First-principles data

In₂SiSTe₂ (P3m1) by GGA-PBEsol (remark: doubtful: it relaxed to a cell whose proportions differ from the given one's by over 8%) -> volume 24.8 Å³ per atom
Pd₈Pt₄TaZr₃ (I4/mmm) by PET-OMat-S (machine-learned potential) -> shear modulus (Hill average) 80.88 GPa, Young's modulus (Hill average) 212.4 GPa, elastic constant C11 276.4 GPa, elastic constant C12 155.6 GPa, elastic constant C13 145.1 GPa, elastic constant C33 262.1 GPa
CuLaP (P6₃/mmc), at the lattice parameters of LaPdP by WC -> density of states within about 0.2 eV of the Fermi level 0.881 states/eV per atom
TlMg₇ (P-6m2) by GGA-PBEsol -> energy of formation -0.03 eV per atom
In₂Cu₂NiAuZr₂ (P-4m2) by r2SCAN+rVV10 -> volume 16.7 Å³ per atom
BiSr₂SbO₄BrCl (Pm), P = 4 GPa by GGA-PBEsol -> hole mass (harmonic mean over directions) 1.238 m_e
SnIrTe₄ (P2/m) by r2SCAN+rVV10 -> energy of formation -0.27 eV per atom
RuV₅ (P4/mmm) by SCAN -> density of states within about 0.2 eV of the Fermi level 0.905 states/eV per atom